KTb2I7 (#12) by r2SCAN+rVV10, without spin-orbit coupling, averaged at 300 K, over all directions → avg. m_h* 14.94 m_e
Cm3TaO7 (#63) by r2SCAN+rVV10, without spin-orbit coupling, averaged at 300 K, over all directions → avg. m_h* 22.45 m_e
Ca2ZnO3 (#36) by r2SCAN, averaged at 300 K, over all directions → avg. m_h* 2.37 m_e
Li3TlF6 (#14) by r2SCAN+rVV10, averaged at 300 K → avg. m_h* 5.04 m_e
Pr4PdO7 (#12) by r2SCAN+rVV10, without spin-orbit coupling, averaged at 300 K, over all directions → avg. m_h* 1.96 m_e
ordered Ga0.5Al0.5AsO4 (#2) by r2SCAN+rVV10, averaged at 300 K → avg. m_h* 1.45 m_e
InSiAsO6 (#149) by r2SCAN+rVV10, averaged at 300 K → avg. m_h* 3.39 m_e
ScGaTeO6 (#150) by r2SCAN+rVV10, averaged at 300 K → avg. m_h* 10.18 m_e